- ordered Hf₀.₅Zr₀.₅WN₂O₂ (No. 1): LAK (remark: doubtful: it includes the strain energy of another functional's geometry) E_mix (ref. HfWN₂O₂ and ZrWN₂O₂, both Pc) 0.314 meV/atom